First-principles data

r2SCAN predicts that RbK2ScCl6 in R-3 (+1.5% uniaxial strain along [11-20], other dimensions held) has a static permittivity of 5.7.
r2SCAN predicts that ZrPtIn in P$\bar{6}$2m, no. 189 has a lowest optical phonon at the zone centre (negative if imaginary) of 66.98 cm⁻¹.
r2SCAN gives ilmenite-type zinc metagermanate in R$\bar{3}$, no. 148 (-1.2% biaxial strain in the (0001) plane) a lowest optical phonon at the zone centre (negative if imaginary) of 136.2 cm⁻¹, a mean electronic relative permittivity of 3.958, a long-wavelength refractive index (mean over directions) of 1.990 and a birefringence (extraordinary less ordinary index) of -0.024.
GLLB-SC predicts that CuAu-ordered InGaP$_{2}$ (-1% uniaxial strain along [001]) has a theoretical smallest direct gap of 1.807 eV. When unstrained Ga0.5In0.5P (alloy, F-43m) is measured, the band gap is 1.9 eV (298 K, direct, random alloy (disordered Ga/In)).